| formula | space group | system | method | remark | result |
|---|---|---|---|---|---|
| SrAl2Te4 | P4/nbm | under biaxial strain of -3% in the (110) plane | GGA-PBEsol | doubtful | total (electronic + ionic) dielectric constant 11.8 |
| Pb2MgSnTe4 | R3m | - | GGA-PBEsol | - | calculated band gap 0.30 eV |